Calculated properties

When C atoms dispersed at random in the lattice interstices of NiAl (Pm3̄m, no. 221) (11.8 per 100 lattice sites, begun on the site that a learned potential chose) is calculated with GGA-PBEsol (remark: the interstitials may not be on their most stable site; many interstitials left their starting site; a cell changed shape, which a film might not allow), the change in energy per interstitial if begun instead on the site that a DFT search chose is -0.02 eV. We ran r2SCAN+rVV10 on a free-standing (112) film of 8 cation layers cut from tetragonal (P42/nmc) HfO2 (indexed on a 3.6 × 3.6 × 5.2 Å cell, with 2 H2O taken up on each face per 36 Å² cell) (remark: not checked against measurements; it may have no barrier to the lower form; only metastable) and found that its layer-resolved ECoN averaged over both slab faces, cation layer 1 from the surface is 5.9. We ran GGA-PBEsol on the band of the symmetric Si-H stretch of SiH3 bonded to Si (one mode per cell) at the reacting site after the step SiH3CH3(g) → SiH3* + CH3* (at the two atoms of one dimer (bare Si and bare Si)) on otherwise H-passivated Si(001)-(2×1) surface (2.4 nm² cell) (remark: the product may have lower forms) and found that its harmonic frequency is 2125 cm-1. We ran rev-vdW-DF2 on AlBr on Al-terminated ZrAl₃(110) with the ZrAl₃-type (D0₂₃) structure (remark: this method missed its lab check; some starts fell apart, so it may be short-lived) and found that its surface binding energy of the adsorbate, Eb (negative if bound) is -1.92 eV and its formation energy relative to Al(s), HBr(g) and H₂(g) is -1.54 eV. We ran LC-ωPBE-D3(BJ)/SMD//B3LYP-D4 on the aqueous cleavage of the Ti-O bond of Ti(OH)3-OTi(OH)3 (a cluster model of TiO2) by acid hydrolysis with H3O⁺ (6 further explicit waters, etchant at 1 mol/L, hydrolysis) (remark: this method missed its lab check; the change with temperature is unreliable; the metal has fewer neighbors than in many solids, so may react far more easily than its film; the metal may hold too few waters; ωB97M-V's barriers on metals are below measured ones; forms with a further bridge, which can be much lower, were left out) and found that its log10 k (Eyring, per bond, k in s⁻¹, 80 °C, 1 M etchant) is 6.4 and its log10 k (Eyring, per bond, k in s⁻¹, 160 °C, 1 M etchant) is 7.6. When an added F atom (bonded to 1 Si at 1.70 Å and 1 Al at 1.82 Å with an angle of 112°; 0.6 Å into the amorphous Al2O3 from the interface) at an O vacancy with added 2 F (charge 0; 0.2 Å into the amorphous Al2O3 from the interface) in a stack of a-Al₂O₃/a-SiO₂ stack is calculated with HSE06 ΔSCF (remark: atoms' shifts narrowly missed their lab check; one small model of the interface), the F 1s BE vs. amorphous Al₂O₃ VBM (calibrated to one measured line) is 685.47 eV. When the vacancy–zirconium complex (v_Ga–Zr_Ga) in monoclinic Ga₂O₃ (on the Ga site with 4 O neighbours at a mean 1.84 Å and the Ga site with 4 O neighbours at a mean 1.84 Å, net spin 1 μB at charge -1 and 0 μB at charge -2, in a metastable form at charge -1) is calculated with HSE06 (remark: it has rearranged away from the named sites; one charge is never the lowest (negative U); the carrier changes its orbital on the way; the host also self-traps holes; such barriers missed their lab check, and real ones can be far lower), the nonradiative hole capture barrier in the Marcus approximation, charge state -2 before capture is 0.01 eV. When CoAl (Pm3̄m, no. 221) (under a constant hydrostatic tension of 2 GPa, in tension along [111], other stresses relaxed, stress and strain counted from the hydrostatic state) is calculated with r²SCAN (remark: not checked against measurements; run without spin, though a magnetic state lies lower at the highest stress), the theoretical tensile strength, taken at the first true-stress peak is 32.1 GPa and the nominal tensile strain at the stress maximum is 25 %. When a surface Ta atom (bonded to 5 N, and to Cl of the adsorbate; 0.6 Å below the adsorbate-free surface's top heavy atom; one of 3 alike) beside reacted InCl3 (split into Cl2In (on Ta) and Cl (on Ta)) on clean, distorted cubic TaN(100) surface (coverage 0.65 per nm²) is calculated with r2SCAN+rVV10 (remark: the thin slab distorts; the surface is metastable, as it has a lower form; other products may be lower), the minimum Ta–N bond length is 2.17 Å, the maximum bond distance r_max(Ta–N) is 2.30 Å and the length of the Ta-Cl bond to the adsorbed species is 2.46 Å. When oxygen trapped by the carbon vacancy in VC (Fm3̄m, no. 225) (O next to 6 V, including the vacancy's formation, O taken from H2O with release of H2, removed C referred to the pure element) is calculated with PBEsol on rescaled r2SCAN geometries (remark: not checked against measurements; run without spin, though r2SCAN would give the crystal moments), the solution energy without ZPE correction is -0.57 eV and the dissolution energy with r2SCAN zero-point correction is -0.80 eV. When the reaction N-SiH2(NHtBu)* + NH2 → N-SiH(NHtBu)* + NH3 (hydrogen abstraction by a radical; following N-H* + SiH2(NHtBu)2 → N-SiH2(NHtBu)* + tBuNH2; the grafted Si is bonded to one NH of the surface) on β-Si₃N₄(0001) surface with 6.0 NH₂/nm² and 6.0 NH/nm² (1.50 nm² cell) is calculated with HSE06-D3(BJ)//r2SCAN+rVV10 with a ωB97M-V cluster correction (remark: not checked against measurements; no other adsorption site was searched), the E_ads before reaction (negative = bound) is -0.25 eV. We ran LAK on r2SCAN geometries on an O atom (bonded to 3 In and 1 Ga; 3.09 Å from the defect) (the lower in coupling of 2 such) at an O vacancy holding one H (charge +1; as H on metal; the missing O was bonded to 2 In and 1 Ga; nearest metals Ga at 1.9 Å, In at 2.1 Å, In at 2.7 Å, In at 3.3 Å and In at 3.5 Å) in amorphous In-Ga-O with In:Ga = 2:1 (remark: such values missed their lab check; a learned potential made the glass) and found that its C_Q(¹⁷O) is 2.13 MHz. When the band of the scissor of CH2 bonded to C and Zn (one mode per cell) at the reacting site before the step O-H* + O-ZnEt* → (O)2Zn* + C2H6 (earlier: ZnEt2 binds at O-H and loses Et as C2H6) on amorphous InGaZnO₄ slab bearing 6.9 OH per square nanometer of surface (1.2 nm² cell) is calculated with GGA-PBEsol (remark: not checked against measurements; one small patch, and a learned potential made the glass), the surface-normal component of the infrared intensity per cell is 0.8 km/mol. We ran HSE06 on r2SCAN geometries on the metal atom (of those within 4 Å) whose 1s level changes most at an O vacancy (charge +2) in amorphous Ga-Zn-O with Ga:Zn = 1:1 (remark: such values missed their lab check; a learned potential made the glass; some sites include a lasting rearrangement of the glass) and found that its average magnitude of C_Q(⁷¹Ga) over 9 such Ga sites is 37.5 MHz, its magnitude of the weakest ⁷¹Ga NMR quadrupolar coupling C_Q among 9 such Ga sites is 18.0 MHz, its absolute ⁷¹Ga C_Q (highest of 9 sites where that metal is Ga) is 63.7 MHz and its 1σ width of the distribution of ⁷¹Ga quadrupolar coupling magnitudes C_Q over 9 sites where that atom is gallium is 18.8 MHz. We ran G0W0@ωB97X-D3(BJ)//ωB97X-D3(BJ) on gaseous ZnEt2(NH3) (name: amminediethylzinc) (remark: not checked against measurements) and found that its IE of occupied level 8, numbered from the top with degenerate levels merged is 13.9 eV, its IE of occupied level 9, numbered from the top with degenerate levels merged is 14.1 eV, its IE of occupied level 10, numbered from the top with degenerate levels merged is 14.3 eV, its IE of occupied level 11, numbered from the top with degenerate levels merged is 14.5 eV, its IE of occupied level 12, numbered from the top with degenerate levels merged is 15.3 eV and its IE of occupied level 13, numbered from the top with degenerate levels merged is 15.4 eV. When the etch step (*O)2SiF2 + HF(g) + iPrOH(g) → (*O)SiF3 + *OH + CH3(CH(CH3)(OH))(g) (HF breaking the Si-O back bond, with iPrOH as the proton's relay; once the site has reacted with 1 HF) on amorphous SiO₂ surface bearing 4.1 OH per square nanometer (at the Si that starts bonded to F at 1.57, F at 1.58, O at 1.60 and O at 1.61 Å, whose 1.61 Å bond breaks, 1.45 nm² cell) is calculated with HSE06-D3(BJ)//r2SCAN+rVV10 (remark: r2SCAN+rVV10 missed its lab check on barriers; one patch of a glass that a learned potential made; one site of one small amorphous model; the surface is metastable, as it has a lower form), the activation barrier relative to the adsorbed reactants is 0.69 eV and the maximum energy increase from any state to any later state along the reaction path, counting desorption is 1.08 eV. We ran harmonic transition-state theory on RPBE//rev-vdW-DF2 on the reaction Sc(acac)3* → Sc(CH3C(O)CHC(CH2)O)(acac)2* + H* on Al/Sc-terminated Al3Sc(111) precovered with 2.5 CH3CH(CH2)CH3 per nm² (2.03 nm² cell, acac: acetylacetonate) (remark: may be too fast, as any rise to the separated fragments isn't counted) and found that its base-10 logarithm of the reaction probability per incident gas molecule at 300 °C, if not blocked by the layer is -43.2. We ran r2SCAN with HSE06 band edges on the cobalt interstitial in CaF₂ (Fm3̄m, no. 225) (remark: a lower state may be missing; a further charge may be stable) and found that its lowest value of q among the stable charge states is -2 e. When the loss of one F atom from adsorbed Al(C₂H₅)₃F to the Al/Ru-terminated RuAl(110) surface, leaving Al(C₂H₅)₃* and F* is calculated with rev-vdW-DF2, the r(Al···F) of the scissile bond in the transition structure is 2.64 Å, the magnitude of the TS imaginary frequency with the slab atoms held fixed is 108 cm-1, the transition-state net Bader charge of the adsorbate is -0.43 e and the zero-point energy contribution to the forward activation barrier is 0.01 eV. We ran r2SCAN+rVV10//rev-vdW-DF2 on Ru(dmbd)(CO)3 adsorbed on Ru(10-15) (dmbd: 2,3-dimethylbutadiene) (remark: the same calculation in rev-vdW-DF2 missed its lab check on binding energies) and found that its ΔG of adsorption at 200 °C and a pressure of 10 Pa, harmonic adsorbate model is -4.10 eV, its ΔG of adsorption at 300 °C and a pressure of 10 Pa, harmonic adsorbate model is -3.78 eV and its ΔG of adsorption at 400 °C and a pressure of 10 Pa, harmonic adsorbate model is -3.46 eV. When the cleavage of the Ti-O bond in Ti(OH)₃-OSi(OH)₃ (a model cluster for Ti silicate) by aqueous H₃PO₄ (3 further explicit waters, etchant at 1 mol/L, an alternative to the lowest path found, a path on which the metal first binds the new group) is calculated with ωB97M-V/C-PCM//B3LYP-D4 (remark: this method missed its lab check; the metal has fewer neighbors than in many solids, so may react far more easily than its film; the metal may hold too few waters; ωB97M-V's barriers on metals are below measured ones; forms with a further bridge, which can be much lower, were left out), the ΔG‡ at 25 °C (maximum rise in G from the reactants or any prior minimum) is 53.5 kJ/mol. We ran r2SCAN+rVV10 on GaEt3 adsorbed on bare Cu2O(111) (coverage 0.81 per nm², intact) (remark: partly dissociated, with a bond stretched by over 18%; at best metastable, as a reacted form is lower in r2SCAN+rVV10) and found that its min. d(Ga–Cu), adsorbate Ga to surface Cu is 2.62 Å, its min. d(Ga–O), adsorbate Ga to surface O is 2.05 Å, its min. d(C–Cu), adsorbate C to surface Cu is 1.97 Å and its largest change in Ga-C bond length on adsorption is 0.399 Å. When Cu(hfac)(cod) adsorbed on Al/Cu-terminated η2-CuAl(001) (axes b < c < a) (cod: 1,5-cyclooctadiene, hfac: hexafluoroacetylacetonate) is calculated with RPBE//rev-vdW-DF2 (remark: the same calculation in rev-vdW-DF2 missed its lab check; an adsorbed state has a lower form, perhaps behind a barrier; some starts fell apart, so it may be short-lived), the surface binding energy of the adsorbate, Eb (negative if bound) is -1.13 eV and the formation energy relative to Cu(s), CH₄(g), H₂O(g), HF(g) and H₂(g) is 19.77 eV. When Sc:ZrO₂ in the antipolar Pbca phase, 12.5 cation% Sc, with compensating V_O on 3.12% of O sites (clamped to the polar phase's (001) plane at -2% biaxial strain, in its own lowest orientation, one quasi-random Zr28Sc4O62 cell) is calculated with GGA-PBEsol (remark: not checked against measurements), the calculated electronic band gap (counting any defect levels) is 3.65 eV.